Calculated properties

Formula  Symmetry  System  Theory  Cell volume per atom [Å³/atom]
Ag2Cu2Te4Ti  I-42m, tetragonal  +1.5% (001) biaxial strain  PET-MAD-S 1.6 (machine-learned potential)  27.1
B2Al4N3As3  P3m1  -  r²SCAN  14.0
AlAs4BIn2  Amm2, orthorhombic  +0.75% (001) biaxial strain  r2SCAN+rVV10  22.9
AlBa2O6Ta  Fm-3m, cubic  10 GPa  rSCAN  12.0